Calculated properties

gas-phase reaction InMe2Cl → InMe2 + Cl by CCSD(T)//PBE0-D3(BJ) (remark: not checked against measurements) -> bond dissociation enthalpy at 298 K 417.0 kJ/mol
gas-phase reaction NbF4(OEt) → NbF4 + OEt by ωB97M-V//PBE0-D3(BJ) (remark: not checked against measurements) -> bond dissociation enthalpy at 298 K 371.8 kJ/mol, Gibbs energy of reaction at 298 K and 1 bar 320 kJ/mol, Gibbs energy of reaction at 500 K and 1 bar 281 kJ/mol, Gibbs energy of reaction at 700 K and 1 bar 242 kJ/mol
gas-phase reaction Sc(thd)3 → Sc(thd)2 + thd, thd: 2,2,6,6-tetramethyl-3,5-heptanedionato by ωB97M-V//PBE0-D3(BJ) (remark: not checked against measurements; the functionals disagree widely) -> bond dissociation enthalpy at 298 K 528.3 kJ/mol, Gibbs energy of reaction at 298 K and 1 bar 461 kJ/mol, Gibbs energy of reaction at 500 K and 1 bar 411 kJ/mol, Gibbs energy of reaction at 700 K and 1 bar 362 kJ/mol
gas-phase reaction BBr3(PH3) → BBr3 + PH3 by ωB97M(2)//PBE0-D3(BJ) (remark: this method missed its lab check) -> bond dissociation enthalpy at 298 K 45.0 kJ/mol